Computed values

Task: estimate the HSE06 result for a Si dangling bond (backed by three Si, a centre of the Pb family) near the interface of SiO2 on Si(111) (model 2) (1.6 Å into the Si from interface 1) (remark: one site in one model; this method failed its lab check).
Answer: transition level above valence band of Si (+1/0) 0.06 eV, transition level below conduction band of Si (+1/0) 1.06 eV, transition level above valence band of amorphous SiO2 (+1/0) 3.86 eV, transition level below conduction band of amorphous SiO2 (+1/0) 3.61 eV, transition level above valence band of Si (0/-1) 0.94 eV and transition level below conduction band of Si (0/-1) 0.19 eV

Task: estimate the HSE06 result for near-interface N vacancy in Si4O5N2/Si(001) (at a depth of 3.4 Å in amorphous Si4O5N2 from interface 1, 3-fold coordinated by Si) (remark: one site in one model; this method missed its lab check).
Answer: transition level above valence band of Si (0/-1) 1.07 eV, transition level below conduction band of Si (0/-1) 0.05 eV, transition level above valence band of amorphous Si4O5N2 (0/-1) 3.46 eV and transition level below conduction band of amorphous Si4O5N2 (0/-1) 2.54 eV

Q: What does HSE06 give for a Si dangling bond back-bonded to three Si atoms near the HfO2/Si(001) interface (at a depth of 0.6 Å in Si, measured from interface 1 between its upper (001) face and HfO2) (remark: one site in one model; a nearby site is lower; a lower state of another sort isn't counted; this method failed its lab check)?
A: The transition level above valence band of Si (+1/0) is 0.05 eV, the transition level below conduction band of Si (+1/0) is 1.08 eV, the transition level above valence band of amorphous HfO2 (+1/0) is 2.23 eV and the transition level below conduction band of amorphous HfO2 (+1/0) is 3.32 eV.

Task: estimate the HSE06 result for H interstitial near the Si(001) interface with Si3N4 (d = 0.3 Å into Si from interface 2, N-bonded (1) for q = +1, Si-bonded (1) for q = -1) (remark: one site in one model; a metastable level; the H stays a proton, with its electrons on the stack's own atoms; this method missed its lab check).
Answer: transition level above valence band of Si (+1/0) 0.85 eV, transition level below conduction band of Si (+1/0) 0.28 eV, transition level above valence band of amorphous Si3N4 (+1/0) 2.28 eV, transition level below conduction band of amorphous Si3N4 (+1/0) 2.16 eV, transition level above valence band of Si (0/-1) 0.32 eV and transition level below conduction band of Si (0/-1) 0.80 eV

Q: What does HSE06 give for a Si dangling bond (backed by three Si, a centre of the Pb family) near the interface of HfO2/SiO2 stack on Si(110) (0.9 Å into the silicon from its lower (110) interface with SiO2 (interface 4)) (remark: one site in one model; this method failed its lab check)?
A: The transition level above valence band of Si (0/-1) is 1.03 eV, the transition level below conduction band of Si (0/-1) is 0.10 eV, the transition level above valence band of amorphous HfO2 (0/-1) is 3.61 eV, the transition level below conduction band of amorphous HfO2 (0/-1) is 1.94 eV, the transition level above valence band of amorphous SiO2 (0/-1) is 4.62 eV and the transition level below conduction band of amorphous SiO2 (0/-1) is 2.85 eV.

Q: What does HSE06 give for near-interface O vacancy in Al2O3/Si(001) (lower Si(001)/a-Al2O3 interface (interface 2), 3.8 Å into the a-Al2O3, site bonded to 3 Al) (remark: one site in one model; one charge is only metastable; includes a wider rearrangement of the stack; not converged with the cell's size; this method missed its lab check)?
A: The transition level above valence band of Si (+1/0) is -0.07 eV, the transition level below conduction band of Si (+1/0) is 1.20 eV, the transition level above valence band of amorphous Al2O3 (+1/0) is 3.04 eV and the transition level below conduction band of amorphous Al2O3 (+1/0) is 2.39 eV.